When the O-doped asymmetric (10 -9 -1 7)/(5 -11 6 7) grain boundary (22°) in hcp Ru (lowest configuration found in the search, areal density 1.69 solute atoms/nm²) is calculated with RPBE (remark: not checked against measurements; the solute changed the boundary's structure), the segregation energy from its most stable site in bulk Ru (negative if bound) (mean per solute atom) is -2.41 eV.

When Pca2₁ ZrO2 with 6.25% Sc on cation sites, compensated by vacancies on 1.56% of O sites (ε = -2% (biaxial), (111) film, Zr30Sc2O63 SQS supercell, uniform P reversal, spacer and polar layers trading places) is calculated with LDA (remark: the same calculation in r2SCAN+rVV10 missed its lab check; real films switch at far lower fields), the intrinsic coercive field from the path's steepest slope (forward) is 12.3 MV/cm and the intrinsic coercive field from the path's steepest slope (backward) is 9.4 MV/cm.

We ran r²SCAN on the polar Pca2₁ phase of ZrO2 with 12.5 cat.% Al and 12.5 cat.% Nb (zero external stress, single Zr24Al4Nb4O64 SQS cell, lowest-lying free (unconstrained) switching path found, 32-f.u. cell) (remark: not checked against measurements) and found that its switching barrier is 4.3 meV per formula unit.

We ran rev-vdW-DF2 with spin-orbit coupling on monolayer WSSe (S-W-Se from bottom to top) on monolayer WSe2 with AbA BcB stacking (stacking listed bottom to top, anions in uppercase, layers strained to a common in-plane lattice constant) (remark: not checked against measurements) and found that its valence band maximum relative to the vacuum above (at K) is -4.495 eV, its share of the valence band maximum on layer 1 from the bottom is 100 %, its share of the valence band maximum on layer 2 from the bottom is 0.00 %, its conduction band minimum relative to the vacuum above (at K) is -3.740 eV, its share of the conduction band minimum on layer 1 from the bottom is 0.00 % and its share of the conduction band minimum on layer 2 from the bottom is 100 %.

We ran r2SCAN+rVV10 on the reaction C4H12NOSi* + H* → C4H13NOSi at a full inhibitor layer of bis(dimethylamino)dimethylsilane (bound by SiMe2(NMe2)2 + H* → SiC4H12N* + C2H7N; 2.0 per nm²) on amorphous TiO2 with 4.1 OH per nm² (1.46 nm² cell) (remark: one patch of a glass that a learned potential made) and found that its Bader charge of the reacting Ti atom at the transition state is 2.31 e, its Bader charge of the reacting H atom at the transition state is 0.66 e and its Bader charge of the reacting N atom at the transition state is -1.45 e.

We ran HSE06 ΔSCF on r2SCAN geometries on an O atom (neighbours Ga at 1.89 Å (which has 5 O), Ga at 2.07 Å (5 O), In at 2.09 Å (5 O), In at 2.22 Å (6 O); 3.97 Å from the defect) at an O vacancy (charge +2; the missing O was bonded to 2 In and 1 Ga; nearest metals Ga at 2.1 Å, In at 2.4 Å, In at 2.7 Å, Ga at 3.0 Å and Ga at 3.4 Å) in amorphous indium-gallium oxide (1:2 In:Ga) (remark: not checked against measurements; a learned potential made the glass; without the cell's charged background, about 0.2 eV higher per unit of positive charge) and found that its core-level O 1s binding-energy shift (relative to its element's mean in the defect-free film) is 0.33 eV.

When near-interface O vacancy in Al2O3/GaN(0001) (1.1 Å into the amorphous Al2O3 from interface 1, the Ga face, (0001), of GaN against Al2O3, total charge 0, reaction: the O vacancy + H2 → 2 H on its cations) is calculated with r2SCAN + transition-state theory with a kT/h prefactor (remark: one path at one site in one model; not checked against measurements), the log10 of the zero-point-corrected forward rate per second (at 125 °C) is 8.0, the log10 of the zero-point-corrected forward rate per second (at 400 °C) is 10.3, the log10 of the zero-point-corrected reverse rate per second (at 125 °C) is -10.3 and the log10 of the zero-point-corrected reverse rate per second (at 400 °C) is -0.6.

We ran optB88-vdW//rev-vdW-DF2 on the reaction Rh(acac)(cod)(g) + 63/4 O2(g) → Rh(s) + 11 CO2(g) + 2 CO(g) + 19/2 H2O(g) (acac: acetylacetonate, cod: 1,5-cyclooctadiene) (remark: this method missed its lab check, putting depositions too far uphill) and found that its electronic reaction energy is -62.61 eV, its reaction free energy with each gas at 1 bar (200 °C) is -66.46 eV, its reaction free energy with each gas at 1 bar (300 °C) is -67.29 eV and its reaction free energy with each gas at 1 bar (400 °C) is -68.13 eV.

When a Zn atom (neighbours O at 1.95, 1.96 and 2.20 Å; nearest metal Zn at 2.72 Å; 1.81 Å from the defect) with the most spin in its sphere at an O vacancy (charge +1; the missing O was bonded to 1 Ga and 3 Zn; nearest metals Zn at 1.8 Å, Zn at 2.1 Å, Zn at 2.3 Å, Ga at 2.7 Å and Zn at 2.9 Å) in a-In–Ga–Zn–O with cation ratio In:Ga:Zn = 1:3:6 is calculated with LAK on r2SCAN geometries (remark: not checked against measurements; a learned potential made the glass; the isotropic part lacks core polarization; this form is never the stable one in HSE06), the isotropic ⁶⁷Zn hyperfine coupling is 349 MHz, the principal ⁶⁷Zn hyperfine value (smallest in size) is 336 MHz, the principal ⁶⁷Zn hyperfine value (middle in size) is 340 MHz and the principal ⁶⁷Zn hyperfine value (largest in size) is 372 MHz.

When the gas-phase dissociative ionization e⁻ + SiMe3(OEt) → SiMe2(OEt)⁺ + CH3 + 2 e⁻ is calculated with r2SCAN-D4//ωB97X-D3(BJ) (remark: not checked against measurements), the thermochemical threshold energy at 0 K is 9.64 eV.

When the O atom (of those within 4 Å) whose 1s level changes most at an O vacancy holding one H (charge +1) in a-In–Ga–Zn–O with cation ratio In:Ga:Zn = 10:1:1 is calculated with LAK ΔSCF on r2SCAN geometries (remark: not checked against measurements; a learned potential made the glass), the scatter (1σ) of the core-level O 1s binding-energy shift (over 12 sites) is 0.34 eV.

When Si substituting for N at the I2 intrinsic stacking fault on (0001) in InN (indium(III) nitride) (P6_3mc) (charge state -1) is calculated with HSE06 on r2SCAN geometries (remark: not checked against measurements), the segregation energy (on the site nearest the fault plane, negative if bound, from the side of the polar fault on which the guest's energy is lower) is -0.102 eV.

When an O atom (bonded to 1 In, 1 Ga and 2 Zn; 2.85 Å from the defect) (the higher in coupling of 2 such) at an O vacancy (charge 0; the missing O was bonded to 1 Ga and 2 Zn; nearest metals Ga at 1.5 Å, Zn at 1.7 Å, Zn at 1.7 Å, Zn at 3.4 Å and Zn at 3.4 Å) in a-In–Ga–Zn–O with cation ratio In:Ga:Zn = 1:1:4 is calculated with r²SCAN (remark: such values missed their lab check; a learned potential made the glass), the quadrupole coupling C_Q of ¹⁷O is 3.13 MHz and the field-gradient asymmetry η is 0.47.

When InP (F-43m) with Si on 3.7% of the In sites (7.3×10²⁰ cm⁻³) (periodic array of neutral dopants, at the undoped r2SCAN+rVV10 lattice, no spin-orbit coupling) is calculated with r²SCAN (remark: not checked against measurements), the number of free electrons per dopant is 1.

We ran r2SCAN ΔSCF on r2SCAN+rVV10 geometries on an N atom (in C6H20N4Ta; bonded to 2 H and Ta; accepting an H bond from N) of the adsorbed product of the step N-Ta(NMe2)4* + NH3 → N-Ta(NH2)(NMe2)3* + HNMe2 (earlier: Ta(NMe2)5 binds at N-H and loses NMe2 as HNMe2) on β-Si3N4(0001) (6.0 NH2/nm², 6.0 NH/nm²) (coverage 0.67 × 10¹⁴ cm⁻²) (remark: not checked against measurements; the product may have lower forms) and found that its core-level N 1s binding-energy shift (relative to N bonded to 3 H in gaseous NH3) is -3.63 eV, its initial-state part of the N 1s shift (relative to N bonded to 3 H in gaseous NH3) is -0.80 eV and its final-state (screening) part of the N 1s shift (relative to N bonded to 3 H in gaseous NH3) is -2.83 eV.

When Σ3 (7 7 -11)/(-5 -5 13)[1-10] asymmetric tilt grain boundary in fcc Cu is calculated with r²SCAN (remark: not checked against measurements; a lower structure may exist), the work of separation is 2.93 J/m².

When NH2 on (131)-oriented C54 TiSi2 with a mixed Si/Ti terminating layer (crystal axes chosen so that a < b < c) is calculated with rev-vdW-DF2, the shortest bond from adsorbate N to surface Si is 1.87 Å, the shortest bond from adsorbate N to surface Ti is 2.20 Å and the longest N-H bond length within the adsorbate is 1.03 Å.

When an O atom (neighbours In at 2.07 Å (which has 5 O), In at 2.13 Å (6 O), In at 2.18 Å (6 O); 2.93 Å from the defect) at an O vacancy (charge +1; the missing O was bonded to 3 In and 1 Ga; nearest metals Ga at 1.8 Å, In at 2.3 Å, In at 2.5 Å, In at 2.7 Å and Ga at 3.3 Å) in amorphous InGaZnO4 of low density (5.53 g/cm³) is calculated with HSE06 on r2SCAN geometries (remark: not checked against measurements; a learned potential made the glass; this form is never the stable one in HSE06), the isotropic ¹⁷O hyperfine coupling is -65.8 MHz, the principal ¹⁷O hyperfine value (smallest in size) is -55.2 MHz, the principal ¹⁷O hyperfine value (middle in size) is -56.3 MHz and the principal ¹⁷O hyperfine value (largest in size) is -86.1 MHz.

When a C atom (bonded to 3 H and Cd; one of 2 alike) of gaseous dimethylcadmium (CdMe2) (isolated molecule) is calculated with HSE06 ΔSCF on r2SCAN+rVV10 geometries (remark: its lab check passed, but lacked some of these elements), the core-level C 1s binding energy (from the vacuum level, calibrated to one measured line) is 289.37 eV and the core-level C 1s binding-energy shift (relative to C bonded to 4 H in gaseous CH4) is -1.47 eV.

We ran HSE06 + one-dimensional multiphonon theory on Ni on In's site in bixbyite In2O3 (Ia-3) (on the In site with 6 O neighbours at a mean 2.18 Å, net spin 1 μB at charge 0 and 2 μB at charge -1) (remark: such values missed their lab check badly, and real capture can be far faster) and found that its direct multiphonon capture cross-section at 300 K (electron capture at charge 0) is 8.9e-16 cm², its direct multiphonon capture cross-section at 150 K (electron capture at charge 0) is 1.5e-15 cm², its direct multiphonon capture cross-section at 450 K (electron capture at charge 0) is 6.3e-16 cm², its direct multiphonon capture coefficient at 300 K (electron capture at charge 0) is 2.2e-08 cm³/s and its activation energy of the capture cross-section near 300 K (electron capture at charge 0) is -0.02 eV.

When Ag_Mg in rocksalt magnesia (lowest-energy structure taken separately for each charge) is calculated with HSE06 (remark: the supercell may bias an open shell's anisotropy; not checked against measurements), the change in formation energy at a hydrostatic volume change of -1.5% (charge 0) is 122 meV, the change in formation energy at a hydrostatic volume change of +1.5% (charge 0) is -118 meV, the change in formation energy at -2% biaxial strain in the (001) plane in the most favourable orientation (charge 0) is 79 meV, the change in formation energy at +2% biaxial strain in the (001) plane in the most favourable orientation (charge 0) is -302 meV, the change in formation energy at -1% strain under uniaxial stress along [110] in the most favourable orientation (charge 0) is 15 meV and the change in formation energy at +1% strain under uniaxial stress along [110] in the most favourable orientation (charge 0) is -74 meV.

We ran LAK + Boltzmann transport with a constant mean free path on FeB-type HfSi (Pnma) (r2SCAN structure, axes b < c < a) (remark: the same calculation in r2SCAN missed its lab check) and found that its apparent carrier density from the size of the mean Hall coefficient at 295 K is 0.538 ×10²² cm⁻³ and its Hall mobility at 295 K per nm of mean free path is 3.62 cm²/(V s).

When the reaction Sn (second layer) + Si (top layer) → Sn (top layer) + Si (second layer) (direct exchange between the top two layers; the two bonded atoms swap places directly, with no adatom or vacancy to help) on clean Si(001)-2×1, strained by +3.0% in its plane (2.51 nm² cell) is calculated with RPBE//r2SCAN+rVV10 (remark: not checked against measurements), the activation barrier is 1.15 eV and the reverse barrier is 1.62 eV.

When one CH4 molecule in organosilicate glass (SiCOH) with one methyl group to three Si (modelled as Si30C10O55H30) is calculated with PBE0-D3(BJ) on r2SCAN+rVV10 geometries (remark: not checked against measurements; the glass is a bond-switching model), the solution energy at the lowest site (from the free gas, negative if bound, median over 5 cells) is -0.29 eV.